Computed values

Calculations on one impact of a neutral 25 eV Ar atom on Br/Si(100)-(2×1) (two Br per dimer, one on each atom) (incident along the normal, aimed at a point 0.1 Å from the highest Si atom, on a line that passes 0.77 Å from Br 2.1 Å above the top and 0.10 Å from Si at the top, slab at 0 K) with DFT (r2SCAN) (remark: not checked against measurements; one trajectory, not a mean) yield a lasting energy change (of the relaxed slab and whatever left it, at rest, over the untouched slab and the free projectile) of 3.92 eV.